Simulation summary

HfIn (P4/mmm)
functional: r²SCAN
V$_{zz}$(Hf): 15.8 ×10²¹ V/m²
EFG asymmetry parameter η at the Hf site: 0.00
size of the Hf NMR quadrupolar coupling C$_Q$: 1286 MHz
highest zero-field quadrupole resonance frequency of the Hf nuclei: 276 MHz
V$_{zz}$(In): -14.0 ×10²¹ V/m²
EFG asymmetry parameter η at the In site: 0.00

La$_3$CuAg (Cmcm)
functional: r²SCAN
V$_{zz}$(Cu): -0.90 ×10²¹ V/m²
EFG asymmetry parameter η at the Cu site: 0.05
size of the Cu NMR quadrupolar coupling C$_Q$: 4.80 MHz
highest zero-field quadrupole resonance frequency of the Cu nuclei: 2.40 MHz
V$_{zz}$(Ag): -1.20 ×10²¹ V/m²
EFG asymmetry parameter η at the Ag site: 0.03

Cs$_2$TlVSe$_4$ (I-42m)
functional: r2SCAN+rVV10
V$_{zz}$(V): -2.94 ×10²¹ V/m²
EFG asymmetry parameter η at the V site: 0.00
size of the V NMR quadrupolar coupling C$_Q$: 3.69 MHz
highest zero-field quadrupole resonance frequency of the V nuclei: 0.791 MHz
V$_{zz}$(Se): 7.46 ×10²¹ V/m²
EFG asymmetry parameter η at the Se site: 0.38

Ti$_4$CuGa (Cmmm)
functional: r²SCAN
V$_{zz}$(Cu): -3.01 ×10²¹ V/m²
EFG asymmetry parameter η at the Cu site: 0.03
size of the Cu NMR quadrupolar coupling C$_Q$: 16.0 MHz
highest zero-field quadrupole resonance frequency of the Cu nuclei: 8.01 MHz
V$_{zz}$(Ga): -0.35 ×10²¹ V/m²
EFG asymmetry parameter η at the Ga site: 0.24

CaCoC (P2$_1$/c)
functional: r²SCAN
V$_{zz}$(Ca): -1.71 ×10²¹ V/m²
EFG asymmetry parameter η at the Ca site: 0.36
size of the Ca NMR quadrupolar coupling C$_Q$: 1.69 MHz
highest zero-field quadrupole resonance frequency of the Ca nuclei: 0.357 MHz
V$_{zz}$(Co): 5.16 ×10²¹ V/m²
EFG asymmetry parameter η at the Co site: 0.96

TiRu$_7$O$_{16}$ (Immm)
functional: r²SCAN
V$_{zz}$(Ti): 2.76 ×10²¹ V/m²
EFG asymmetry parameter η at the Ti site: 0.64
size of the Ti NMR quadrupolar coupling C$_Q$: 16.5 MHz
highest zero-field quadrupole resonance frequency of the Ti nuclei: 3.38 MHz

Y$_3$Ru$_2$Ge$_7$ (Cmmm)
functional: r²SCAN
V$_{zz}$(Ru): -2.68 ×10²¹ V/m²
EFG asymmetry parameter η at the Ru site: 0.66
size of the Ru NMR quadrupolar coupling C$_Q$: 29.8 MHz
highest zero-field quadrupole resonance frequency of the Ru nuclei: 8.33 MHz

Sc$_5$Si$_2$Se$_2$ (Cmce)
functional: r²SCAN
V$_{zz}$(Si): 2.66 ×10²¹ V/m²
EFG asymmetry parameter η at the Si site: 0.00
V$_{zz}$(Se): -1.61 ×10²¹ V/m²
EFG asymmetry parameter η at the Se site: 0.48

C13H14F3NO3 (P21)
functional: r2SCAN+rVV10
V$_{zz}$(N): -7.56 ×10²¹ V/m²
EFG asymmetry parameter η at the N site: 0.32
size of the N NMR quadrupolar coupling C$_Q$: 3.74 MHz
highest zero-field quadrupole resonance frequency of the N nuclei: 3.10 MHz

Mg$_3$Ni$_2$Ga$_9$ (Immm)
functional: r²SCAN
V$_{zz}$(Ni): 0.92 ×10²¹ V/m²
EFG asymmetry parameter η at the Ni site: 0.10
size of the Ni NMR quadrupolar coupling C$_Q$: 3.61 MHz
highest zero-field quadrupole resonance frequency of the Ni nuclei: 1.81 MHz

Li$_4$Tl$_3$Sn (I4/mmm)
functional: r²SCAN
V$_{zz}$(Li): 0.04 ×10²¹ V/m²
EFG asymmetry parameter η at the Li site: 0.26
size of the Li NMR quadrupolar coupling C$_Q$: 0.043 MHz
highest zero-field quadrupole resonance frequency of the Li nuclei: 0.022 MHz
V$_{zz}$(Sn): 6.88 ×10²¹ V/m²
EFG asymmetry parameter η at the Sn site: 0.00

Tl$_2$InVCl$_6$ (P-1)
functional: r2SCAN+U+rVV10
V$_{zz}$(Tl): 1.11 ×10²¹ V/m²
EFG asymmetry parameter η at the Tl site: 0.69
V$_{zz}$(In): 3.24 ×10²¹ V/m²
EFG asymmetry parameter η at the In site: 0.05
size of the In NMR quadrupolar coupling C$_Q$: 60.5 MHz
highest zero-field quadrupole resonance frequency of the In nuclei: 10.1 MHz

Na$_2$MgZnBi$_2$ (Ibam)
functional: r2SCAN+rVV10
V$_{zz}$(Na): -0.22 ×10²¹ V/m²
EFG asymmetry parameter η at the Na site: 0.23
size of the Na NMR quadrupolar coupling C$_Q$: 0.561 MHz
highest zero-field quadrupole resonance frequency of the Na nuclei: 0.283 MHz
V$_{zz}$(Mg): 0.31 ×10²¹ V/m²
EFG asymmetry parameter η at the Mg site: 0.07

Ba$_2$CaCu$_4$O$_8$ (Cmmm)
functional: r²SCAN
V$_{zz}$(Ba): 8.75 ×10²¹ V/m²
EFG asymmetry parameter η at the Ba site: 0.54
size of the Ba NMR quadrupolar coupling C$_Q$: 49.9 MHz
highest zero-field quadrupole resonance frequency of the Ba nuclei: 26.2 MHz
V$_{zz}$(Ca): -1.70 ×10²¹ V/m²
EFG asymmetry parameter η at the Ca site: 0.10

lead bismuth niobate (Cmc2$_1$)
functional: r²SCAN
V$_{zz}$(Pb): -14.9 ×10²¹ V/m²
EFG asymmetry parameter η at the Pb site: 0.75
V$_{zz}$(Bi): -50.6 ×10²¹ V/m²
EFG asymmetry parameter η at the Bi site: 0.43
size of the Bi NMR quadrupolar coupling C$_Q$: 516 MHz
highest zero-field quadrupole resonance frequency of the Bi nuclei: 84.8 MHz

CeSbOS$_2$ (P2$_1$/m)
functional: r2SCAN+rVV10
V$_{zz}$(Sb): -23.1 ×10²¹ V/m²
EFG asymmetry parameter η at the Sb site: 0.37
size of the Sb NMR quadrupolar coupling C$_Q$: 303 MHz
highest zero-field quadrupole resonance frequency of the Sb nuclei: 88.7 MHz
V$_{zz}$(O): 0.55 ×10²¹ V/m²
EFG asymmetry parameter η at the O site: 0.57